DFT results

At the r2SCAN level, Y substituted at the Ru position in non-crystalline Ru37Ta37N26 (mean value over the sites sampled) (remark: not checked against measurements; a learned potential made the glass; some hops differ from the host atom's; only 1 site gave a value; sites were chosen for an easy hop of the host's atom) shows an E_bind to an adjacent Ru vacancy (> 0 for attraction) of 0.28 eV.

According to r2SCAN, Re substituted at the Ru position in non-crystalline Ru50Zr50 (mean value over the sites sampled) (remark: not checked against measurements; a learned potential made the glass; sites were chosen for an easy hop of the host's atom) has an E_bind to an adjacent Ru vacancy (> 0 for attraction) of 0.00 eV and an Em into a neighbouring V_Ru of 1.26 eV.

At the RPBE on r²SCAN geometries level, Ta on Ru's site in amorphous Ru50Ta50 (mean over sites) (remark: not checked against measurements; a learned potential made the glass; only 1 site gave a value; sites were chosen for an easy hop of the host's atom) shows an E_bind to an adjacent Ru vacancy (> 0 for attraction) of -0.06 eV.

According to r2SCAN, Na substituted at the Ru position in non-crystalline Ru50Zr50 (mean value over the sites sampled) (remark: not checked against measurements; a learned potential made the glass; sites were chosen for an easy hop of the host's atom) has an E_bind to an adjacent Ru vacancy (> 0 for attraction) of 0.33 eV.

According to r2SCAN, La substituted at the Ru position in non-crystalline Ru70Ta30 (mean value over the sites sampled) (remark: not checked against measurements; a learned potential made the glass; some hops differ from the host atom's; only 1 site gave a value; sites were chosen for an easy hop of the host's atom) has an E_bind to an adjacent Ru vacancy (> 0 for attraction) of 2.49 eV.

At the r2SCAN level, Hf substituted at the Ru position in non-crystalline Ru80P20 (mean value over the sites sampled) (remark: not checked against measurements; a learned potential made the glass; sites were chosen for an easy hop of the host's atom) shows an E_bind to an adjacent Ru vacancy (> 0 for attraction) of 0.29 eV.

At the PBEsol on r²SCAN geometries level, V on Ru's site in amorphous Ru50Zr50 (mean over sites) (remark: not checked against measurements; a learned potential made the glass; some hops differ from the host atom's; sites were chosen for an easy hop of the host's atom) shows an E_bind to an adjacent Ru vacancy (> 0 for attraction) of -0.31 eV.

According to r2SCAN, V substituted at the Ru position in non-crystalline Ru46W28N26 (mean value over the sites sampled) (remark: not checked against measurements; a learned potential made the glass; some hops don't start from their lowest state; some hops differ from the host atom's; only 2 sites gave a value; sites were chosen for an easy hop of the host's atom) has an E_bind to an adjacent Ru vacancy (> 0 for attraction) of 0.07 eV.